Calculated properties

ordered Hf0.5Zr0.5O2 [#7], C_{O}–Sr_{Hf}, polar orthorhombic phase, Hf and Zr in alternate (001) planes, charge -1, spin 1/2, on the O site with 2 Hf and 1 Zr at a mean 2.11 Å, about C1 symmetry, nucleus: O with 2 Hf at 2.16 to 2.46 Å and 2 Zr at 2.18 to 2.19 Å, 2.65 Å from the atom with the most spin by hybrid DFT (HSE06) -> ¹⁷O isotropic hyperfine coupling constant -14.4 MHz, ¹⁷O anisotropic hfi parameter (A∥ − a)/2 -4.38 MHz, ¹⁷O quadrupolar coupling constant CQ 1.22 MHz, asymmetry of the EFG tensor 0.54, atomic spin population (Voronoi partitioning) 0.029 electrons, s-projected spin magnetization within the atom's PAW sphere 0.002 electrons
α-alumina, C_{O}–Y_{Al}, charge +3, spin 1/2, about C1 symmetry, nucleus: O with 1 C at 1.41 Å, 2 Al at 1.91 to 2.11 Å and 1 Y at 2.39 Å, 1.41 Å from the atom with the most spin by hybrid DFT (HSE06) -> ¹⁷O isotropic hyperfine coupling constant -7.83 MHz, ¹⁷O anisotropic hfi parameter (A∥ − a)/2 -12.8 MHz, ¹⁷O quadrupolar coupling constant CQ -7.94 MHz, asymmetry of the EFG tensor 0.24, atomic spin population (Voronoi partitioning) 0.068 electrons, s-projected spin magnetization within the atom's PAW sphere 0.001 electrons
cation-terminated In0.5Ga0.5As(001)/Al2O3 heterostructure, Al atom (bonded to 5 O at 1.83 to 1.95 Å and 1 F at 2.10 Å; bonded to the added F; 2.3 Å into the amorphous Al2O3 from the interface) at a Ga dangling bond (backed by two As and one O) with added F (charge 0; at the interface) in a stack by HSE06 ΔSCF (remark: atoms' shifts narrowly missed their lab check; one small model of the interface; the alloy is an ordered stand-in; the frozen core made Al's shifts 12% off in test molecules) -> Al 2p CLS vs. the same atom with the defect absent 0.03 eV
[WO2(C2H2O3)(OH)(H2O)]⁻(aq), octahedral, singlet, ligand bound by 1 alcohol O and 1 carboxyl O; ligand, in any protonation state: glycolate by ωB97M-V/SMD//B3LYP-D4 with 12 explicit outer waters -> summed IAO partial charge of the outer waters -0.22 e
gas-phase dissociative ionization e⁻ + Si(NMe2)2(NEtMe) → Si(NMe2)(NEtMe) + NMe2⁺ (rearranged) + 2 e⁻ by PBE0-D3(BJ)//ωB97X-D3(BJ) (remark: not checked against measurements) -> 0 K thermochemical threshold energy 7.91 eV
bare Cu(111) surface, F atom (bonded to S; F-S 1.57 Å; one of 2 alike) of intact adsorbed SF4, coverage 1.14 per nm² by RPBE ΔSCF on r2SCAN+rVV10 geometries (remark: not checked against measurements) -> EB(F 1s) plus adsorbate-free surface work function, minus EB of F bonded to S in gaseous SF4 (F–S 1.56 Å) -3.80 eV
reaction of the HF2⁻ anion with GeH2(SiH3)–SiH3 (model compound for SiGe) that cleaves the Ge–Si linkage in water, no further explicit waters, etchant at 1 mol/L, direct path with no adduct by LC-ωPBE-D3(BJ)/SMD//B3LYP-D4 (remark: this method missed its lab check; with so few waters the separated reactants lie too high, so the etchant seems too reactive) -> ΔG(separated reactants → reactant complex) at 25 °C 29.7 kJ mol⁻¹, Gibbs energy of the transition state relative to the separated reactants (2 Ge-F bonds form, Ge-Si breaks and H transfer, 25 °C) 154.5 kJ/mol, ΔG of the product complex vs. separated reactants (25 °C) 32.0 kJ mol⁻¹
3R-molybdenum disulfide, Au_{i}, in the growth that favours it most, with chemical potentials relative to the elements of 0 eV for Au by r2SCAN+rVV10 with HSE06 band edges (remark: a lower state may be missing; not checked against measurements) -> defect formation energy ΔHD,q (q = +1, EF = EV) 1.94 eV, defect formation energy ΔHD,q (q = 0, EF = EV) 3.24 eV, defect formation enthalpy with the Fermi energy at midgap 2.65 eV
amorphous In-Ga-Zn-O (In:Ga:Zn = 1:2:1), O atom (bonded to 1 In and 2 Ga at 1.86 to 2.25 Å), defect-free, quenched sample 7 by r2SCAN with semicore states (remark: such values missed their lab check; a learned potential made the glass) -> ¹⁷O C_Q 5.67 MHz
V2AlC (vanadium aluminum carbide) [#194], Rh_{i} by PBEsol on r2SCAN geometries (remark: not checked against measurements) -> heat of solution of Rh from bulk rhodium 2.17 eV
Hf(MeCp)2(NH) adsorbed on Hf/N-terminated HfN(100) by rev-vdW-DF2 (remark: an adsorbate's ring lies on the surface, and has nearly left its metal) -> d(Hf–H) in the adsorbate 2.08 angstrom, d(C–H) in the adsorbate 1.18 angstrom, d(Hf–N) in the adsorbate 2.01 angstrom
SiO2(101) surface (α-cristobalite) bearing 4.9 OH/nm² as single silanols, reaction O-Sb(NMe2)2* + H2S → O-Sb(NMe2)(SH)* + HNMe2 (co-reactant's ligand exchange; following O-H* + Sb(NMe2)3 → O-Sb(NMe2)2* + HNMe2; the grafted Sb is bonded to one O of the surface), 1.63 nm² cell by ωB97M-V//r2SCAN+rVV10 (remark: r2SCAN+rVV10 missed its lab check on barriers) -> activation energy from the adsorbed state 0.45 eV, TS energy vs. separated reactants 0.06 eV, reverse reaction barrier relative to the adsorbed product state 0.82 eV, max(Ej − Ei) over all states i and later states j of the reaction path, including the desorbed state 0.45 eV
gaseous BH(iPr)2⁺, doublet, cation of: diisopropylborane by ωB97X-D3(BJ) -> ZPE 5.363 eV
rupture of the Si–N linkage upon OH⁻ attack on SiF3–N(SiH3)2 (a molecular model of silicon nitride) in aqueous media, 1 further explicit water, etchant at 1 mol/L, associative path by LC-ωPBE-D3(BJ)/SMD//B3LYP-D4 (remark: this method missed its lab check; no saddle was found, so a constrained structure stands in for it; with so few waters the separated reactants lie too high, so the etchant seems too reactive) -> activation free energy ΔG‡ from the isolated reactants to TS1 at 25 °C (H transfer with formation of the Si-O bond) 31.8 kJ mol⁻¹
bixbyite In2O3 [Ia-3], Ga on In's site next to N on O's site, charge +2, spin 1/2, on the In site with 6 O at a mean 2.19 Å, about C1 symmetry, nucleus: In with 6 O at 2.13 to 2.34 Å, 3.32 Å from the atom with the most spin by PBEsol on HSE06 geometries (remark: the isotropic part lacks core polarization) -> isotropic hyperfine coupling constant a_iso for ¹¹⁵In 120 MHz, axial component of the ¹¹⁵In hyperfine tensor, (A∥ − a_iso)/2 9.23 MHz
oxygen adatom on Si-terminated WSi2(112) (tetragonal) bearing 14.5 preadsorbed oxygen atoms per square nanometre, 1.24 nm² cell by rev-vdW-DF2 (remark: the surface itself rearranges; the layer rearranges into a higher form than its reference, and a lower one may exist; the layer has a lower arrangement that the search missed; may include a further rebuilding of the surface) -> net atoms-in-molecules (AIM) charge of the adsorbate -1.61 e, change in surface work function after adsorption 0.00 eV, top harmonic vibrational frequency of the adsorbed species 884 cm⁻¹
the gas-phase abstraction SiH2I2 + GeH3 → SiH2I + GeH3I by ωB97X-D3(BJ) -> Ge–I internuclear separation for the new bond in the second-listed product 2.49 angstrom, Mayer bond order (MBO) of the newly formed Ge–I bond in the second product 1.04, charge on the germanium centre in the second product by Hirshfeld partitioning 0.27 e
In3AlAs4 [P-43m], substitutional Bi impurity at the Al site, ordered alloy, elemental reference states for all atomic chemical potentials by r2SCAN+rVV10 with HSE06 band edges (remark: not checked against measurements) -> defect formation enthalpy with the Fermi energy at midgap 2.19 eV, favoured charge state with the Fermi energy at the middle of the band gap 1 e
homogeneous gas reaction SiH2Cl2 + GeH2 → GeH3SiHCl2 (bond insertion) by r2SCAN-D4//ωB97X-D3(BJ) -> enthalpy change from reactants to products at 298 K -191.6 kJ mol⁻¹
the reaction COH* → OH* + C* on Ir(100) by r2SCAN+rVV10//rev-vdW-DF2 (remark: not checked against measurements) -> ΔE_rxn (species adsorbed separately) -0.30 eV
CuAu-I ordered In0.5Ga0.5As [#115], Be_{Ga}–V_{As}, In and Ga in alternate (001) planes (the real alloy is mostly random), charge +2, Cs symmetry, atom: the defect's Be, with 3 As as neighbours by DFT (r2SCAN) -> largest principal self-force constant with all other atoms frozen 9.06 eV/Å², middle eigenvalue of the on-site force-constant matrix with all other atoms held fixed 8.55 eV/Å², lowest eigenvalue of the single-atom Hessian (all other atoms frozen) 2.91 eV/Å²
bare anatase TiO2(101), C atom (in C6H14N; bonded to 3 H and C; one of 4 alike) of the adsorbed product of the step SiH3* → SiH2* + H* (earlier: SiH3(NiPr2) dissociates at its bond to NiPr2), coverage 0.86 per nm² by PBEsol ΔSCF on r2SCAN+rVV10 geometries (remark: not checked against measurements; the product may have lower forms) -> C 1s CLS vs. the C site with 3 H and one C as bonded neighbors in gas-phase SiH3(NiPr2) -0.70 eV
Mg on Ga's site with added H near the interface of Si3N4 on the polar faces of GaN, 5.9 Å into the GaN from interface 1, the Ga face, (0001), of GaN against Si3N4 by hybrid DFT (HSE06) (remark: one site in one model) -> net spin magnetic moment in charge state 0 0.00 μ_B
clean tantalum (110) surface, ordered monolayer of the thiol C11H24OS (R-SH → RS* + ½ H2, R = 11-hydroxyundecyl), 3.72 molecules per nm², 2 per cell by rev-vdW-DF2 (remark: this kind of calculation missed its lab check) -> monolayer thickness (top atom of the uncoated surface to top atom of the molecules, excluding H) 12.1 angstrom
N vacancy near the amorphous Al2O3/amorphous Si3N4 interface, 3.1 Å into the amorphous Si3N4 from interface 2, at a site bonded to 3 Si by hybrid DFT (HSE06) (remark: one site in one model; not converged with the cell's size; this method missed its lab check) -> thermodynamic transition level ε(+1/-1) relative to the valence band maximum of amorphous Si3N4 2.73 eV, trap level (+1/-1) below EC of a-Si3N4 1.72 eV, thermodynamic transition level ε(+1/-1) relative to the valence band maximum of amorphous Al2O3 4.86 eV, trap level (+1/-1) below EC of a-Al2O3 0.58 eV
OsSi [Pm-3m], free-standing 1.15 nm diameter [100] nanowire, 24 atoms per repeat, as Os12Si12, 300 K, current along the wire by DFT (r2SCAN) (remark: not checked against measurements; magnetic here, unlike the bulk, perhaps spuriously; another spin state competes; another spin state is nearly tied, and may conduct very differently) -> ballistic conductance Gb 10.9 G₀, ballistic Landauer conductance per cross-sectional area G/A 0.814 ×10¹⁵ S/m², per-area ballistic conductance ratio (G/A)/(G/A)_bulk 1.88, bulk-normalized conductivity (CRTA, same τ as bulk) 0.945, majority-spin fraction of the ballistic conductance 47 %
monoclinic gallium oxide, Ca_{Ga}–Cl_{O}, charge +2, spin 1, on the Ga site with 4 O at a mean 1.84 Å and the O site with 3 Ga at a mean 1.91 Å, about C1 symmetry, nucleus: Ga with 6 O at 1.90 to 2.20 Å, 2.0 Å from the atom with the most spin by hybrid DFT (HSE06) (remark: the isotropic part lacks core polarization) -> smallest-magnitude principal value of the ⁶⁹Ga hyperfine tensor -25.1 MHz, intermediate-magnitude principal value of the ⁶⁹Ga hyperfine tensor -25.2 MHz, gallium-69 hyperfine parameter along the principal axis of strongest coupling -26.2 MHz
gaseous InH2(NHMe), name: dihydrido(methylamido)indium by G0W0@ωB97X-D3(BJ)//ωB97X-D3(BJ) (remark: not checked against measurements) -> vertical ionization energy from occupied level 8 (counted from the HOMO, degenerate levels as one) 21.1 eV, vertical ionization energy from occupied level 9 (counted from the HOMO, degenerate levels as one) 24.3 eV, vertical ionization energy from occupied level 10 (counted from the HOMO, degenerate levels as one) 26.6 eV
indium gallium oxide (amorphous, 1 In per 5 Ga), O atom (bonded to 1 In and 2 Ga; 3.09 Å from the defect) at interstitial H (charge +1; as a hydroxyl; nearest metals Ga at 2.5 Å, Ga at 2.6 Å, In at 2.8 Å, Ga at 2.8 Å and Ga at 2.8 Å) by DFT (r2SCAN) (remark: such values missed their lab check; a learned potential made the glass; includes a lasting rearrangement of the glass) -> ¹⁷O C_Q 6.00 MHz, asymmetry ηQ of the quadrupole coupling tensor 0.08
Br-covered Ge(100) at 4.7 Br atoms/nm², starting from the clean p(2×2) buckled-dimer surface, reaction 1/2 Br2(g) → Br(surface), 1.28 nm² cell by RPBE//r2SCAN+rVV10 (remark: r2SCAN+rVV10 missed its lab check on metals) -> avg. reaction energy, initial coverage 3.1 nm⁻², final coverage as stated -1.41 eV
amorphous In-Ga oxide (In:Ga = 1:1), O atom (bonded to 1 In and 2 Ga; 3.89 Å from the defect) at interstitial H (charge -1; as H on metal; nearest metals In at 1.7 Å, Ga at 2.7 Å, In at 2.8 Å, Ga at 2.8 Å and Ga at 3.4 Å) by LAK on r2SCAN geometries (remark: such values missed their lab check; a learned potential made the glass; usually not the lowest form at this charge) -> ¹⁷O C_Q 3.72 MHz
gaseous GaMe2(iPr-amd), name: (N,N'-diisopropylacetamidinato)dimethylgallium by ωB97M-V//ωB97X-D3(BJ) (remark: not checked against measurements; the ion is at best metastable; a dipole-bound anion wouldn't show in this basis) -> AEA -0.86 eV